Calculations on a random substitutional alloy of Cu3As0.25Sb0.75Se4 (I-42m) with r2SCAN yield a formation energy of -0.22 eV per atom.
Calculations on SrGa4O7 (C2/c) with r2SCAN yield a formation energy of -2.30 eV per atom.
Calculations on Ba2CuAg (R3m) with r2SCAN+rVV10 yield a formation energy of -0.10 eV per atom.
With r2SCAN+U, we obtain for a random alloy of CoPt0.25Sn0.75F6 (R-3) a formation energy of -2.43 eV per atom.
With r2SCAN+rVV10, we obtain for Ca2IBr3 (R-3m) a formation energy of -2.18 eV per atom.
With r2SCAN+U, we obtain for a random alloy of CaCrAlO4 (Pnma) a formation energy of -3.04 eV per atom.
Calculations on Sb8Se3S9 (P-1) with r2SCAN+rVV10 yield a formation energy of -0.31 eV per atom.
Calculations on ZnV3O8 (Iba2) with r2SCAN+U yield a formation energy of -2.27 eV per atom.
With r2SCAN, we obtain for Sr3Au8Ge3 (Pnnm) a formation energy of -0.55 eV per atom.
Calculations on a random substitutional alloy of Ca4BiPO (I4/mmm) with r2SCAN+rVV10 yield a formation energy of -1.82 eV per atom.
Calculations on HfNb2Te2 (I4/mmm) with r2SCAN+rVV10 yield a formation energy of -0.46 eV per atom.
With r2SCAN, we obtain for YWN3 (C2/c) a formation energy of -1.21 eV per atom.
With r2SCAN+rVV10, we obtain for Sc5AsTe5 (C2/m) a formation energy of -1.45 eV per atom.
With r2SCAN, we obtain for a random substitutional alloy of Ga0.733As0.267P (F-43m) (remark: The cell didn't keep the structure that is given, since its atoms moved up to 0.9 Å from their sites and it was strained by 7%, so its values are those of a distorted form) a formation energy of -0.22 eV per atom.
Calculations on a random substitutional alloy of RuSi0.233Zr0.767 (Pm-3m) with r2SCAN yield a formation energy of -0.68 eV per atom.
With r2SCAN, we obtain for BaCuTe2O7 (Ama2) a formation energy of -1.54 eV per atom.